{"formula": "YAgO2", "sg": "R-3m", "xc": "DD-r²SCANH with spin-orbit coupling", "computed bandgap energy [eV]": 4.5}
{"formula": "HgSbTeO6", "sg": "P312", "xc": "r²SCAN+rVV10", "computed bandgap energy [eV]": 0.0}
{"formula": "Be2BO2(BO3)", "sg": "Ima2", "xc": "DD-r²SCANH", "computed bandgap energy [eV]": 9.8}
{"formula": "CdBeTe2", "sg": "I-42d", "xc": "HSE06", "computed bandgap energy [eV]": 2.7}